Calculated properties

When rhombohedral MgBr2 in R-3m is calculated with r²SCAN+rVV10, the bulk modulus B is 21 GPa.
We ran r²SCAN+rVV10 on tetragonal Ni2UGe2 in I4/mmm and found that its total magnetic moment per atom is 0.00 μB/atom.
We ran DFT (r2SCAN) on hexagonal Ti3C2P in P6_3/mmc and found that its enthalpy of formation is -1.09 eV per atom.
When monoclinic MnNiNd2O6 in P2_1/c is calculated with r²SCAN+U, the mass density is 7.23 g/cm3 and the energy relative to competing phases is -49 meV atom⁻¹.
We ran DFT (r2SCAN) on a neutral vacant nitrogen site (Va_N) in monoclinic ZrHf2N4 in C2/m (N-rich) and found that its energy of formation is 3.03 eV.
We ran DFT (r2SCAN) on hexagonal Ga6Ni6Li in P6/mmm and found that its mass density is 7.66 g/cm3, its energy relative to competing phases is 10 meV atom⁻¹, its cohesive energy per atom is 3.97 eV per atom and its electronic density of states at the Fermi level N(E_F) is 0.43 per eV per atom.
We ran DFT (r2SCAN) on orthorhombic Ga3SiCN3 in Pmn2_1 and found that its enthalpy of formation is -0.56 eV per atom.
When monoclinic LaSb3Se6 in P2_1/m is calculated with r²SCAN+rVV10, the volume per atom is 28.8 Å3/atom.